First-principles data

| Compound | Case | Method | Remark | Result |
|---|---|---|---|---|
| amorphous phase of InGaZnO₄ (270 K/ps quench) | Ga atom (bonded to 4 O at 1.80 to 1.88 Å), melt-quench model no. 2, without defects | HSE06 on r²SCAN geometries | such values missed their lab check; a learned potential made the glass | C_Q (e²qQ/h) of ⁷¹Ga 14.5 MHz |
| bare (0001)-oriented ruthenium surface | C atom (bonded to 2 H, C and S) of intact adsorbed EtSH, areal coverage of 0.99 per square nanometer | r²SCAN+rVV10 | at best metastable, as a reacted form is lower | shortest C–H bond 1.09 Å; C-H bond length (max) 1.10 Å; bond length d(C-C) 1.51 Å; internuclear distance of the carbon-sulfur bond 1.84 Å; vertical position with respect to the top non-H surface atom prior to adsorption 3.2 Å |
| the aqueous equilibrium [Cr(H2O)6]³⁺ + C2H6O7P2²⁻ ⇌ [Cr(C2H6O7P2)(H2O)4]⁺ + 2 H2O | ligand, in any protonation state: 1-hydroxyethane-1,1-diphosphonate | LC-ωPBE-D3(BJ)/SMD//B3LYP-D4 with no outer waters | the same calculation in ωB97M-V/SMD missed its lab check; the method's mean absolute error on like measurements is 8.8 log units | log₁₀ K_bind (25 °C) 28.0 |
| reaction 3 Ir(acac)(CO)2(g) + SiHCl3(g) + H2(g) → Ir3Si(s) + 3 CH3C(O)CHCCH2(g) + 3/2 CO2(g) + 9/2 CO(g) + 3 HCl(g) + 3/2 H2O(g) | acac: acetylacetonate | ωB97M(2) with measured sublimation enthalpies and rev-vdW-DF2's formation energy of the solid | the same calculation in ωB97M-V missed its lab check | Δ_rH(298 K) 9.15 eV |
| bond scission of adsorbed CHNH₂ that gives NH₂* and CH* on the Si-terminated (10-12) surface of NbSi₂ | - | rev-vdW-DF2 | not checked against measurements; the surface itself rearranges | ΔE_r (each adsorbed species calculated separately) -1.33 eV |
| Ga-Zn-O in the amorphous phase (Ga:Zn at. ratio 5:1) | Ga atom (neighbours O at 1.82, 1.89, 1.91 and 1.92 Å; nearest metal Ga at 3.11 Å; 1.91 Å from the defect) at an O vacancy (charge +2; the missing O was bonded to 4 Ga; nearest metals Ga at 1.9 Å, Ga at 2.1 Å, Ga at 2.2 Å, Ga at 2.4 Å and Ga at 3.6 Å) | HSE06 ΔSCF on r²SCAN geometries | not checked against measurements; a learned potential made the glass; without the cell's charged background, about 0.2 eV higher per unit of positive charge | Ga 2p binding energy relative to the average for gallium in the defect-free film 0.55 eV |
| freestanding Ga₂O₃ membrane with (010) faces and 9 cation layers, taken from the β polymorph (C2/m) | Miller indices referred to a 12.2 × 3.0 × 5.8 Å cell, clean surface | one-shot HSE06 on r²SCAN+rVV10 orbitals and geometries | not checked against measurements; the k-mesh can miss a band edge | ionisation potential averaged over the two faces 7.62 eV; electron affinity referenced to the mean vacuum level of the two surfaces 4.55 eV; theoretical bandgap (counting any surface states) 3.07 eV |
| amorphous TiO2 with 4.1 OH per nm² | reaction O-H* + Hf(NMe2)4 → O-Hf(NMe2)3* + HNMe2 (Hf(NMe2)4 = tetrakis(dimethylamido)hafnium) at a full inhibitor layer of aniline (bound by aniline + OH* → C6H6N* + H2O; 2.7 per nm²), 1.46 nm² cell | r²SCAN+rVV10 | not checked against measurements; one patch of a glass that a learned potential made | ΔE‡ relative to the separated reactants -1.28 eV; barrier height measured from the adsorbed state 1.03 eV; ΔE_TS = E_TS(with inhibitor) − E_TS(without inhibitor), best site on each surface 0.91 eV |
| methylated a-SiO₂ (SiOCH model) with 2.8 Si-CH₃ and 1.4 OH per nm² | reaction O-[C3H9Si]* + Ru(acac)3 → O-Ru(acac)2* + [C3H9Si]acac (Ru(acac)3 = tris(acetylacetonato)ruthenium) at a full inhibitor layer of (dimethylamino)trimethylsilane (bound by SiMe3(NMe2) + H* → SiC3H9* + C2H7N; 0.7 per nm²), 1.45 nm² supercell | r²SCAN+rVV10 | not checked against measurements; one patch of a glass that a learned potential made; the slab may have a lower form | energy of the adsorbed products relative to the separated reactants 1.08 eV; reaction energy from the separated reactants to the separated products 2.03 eV |
| gas-phase dissociative ionization e⁻ + Mo(O)MeCl → MoOCl⁺ + CH3 + 2 e⁻ | - | CCSD(T)//ωB97X-D3(BJ) | not checked against measurements; some of this molecule's thresholds have a large triples correction | thermochemical onset at 0 K 11.11 eV |
| tetragonal (P42/nmc) ZrO2 with Er on 6.25% of the cation sites and compensating vacancies on 1.56% of the O sites | clamped to the polar phase's (001) plane at -2% biaxial strain, in its own lowest orientation, one quasi-random Zr30Er2O63 cell | r²SCAN+rVV10 | - | mean Born charge of erbium 4.00 e; mean Born charge of zirconium 5.44 e; mean Born charge of oxygen -2.72 e |
| NH₃ on clean TaC(100) | undissociated, 0.78 molecules/nm² | vdW-DF2 | - | shortest bond from adsorbate N to surface Ta 2.40 Å |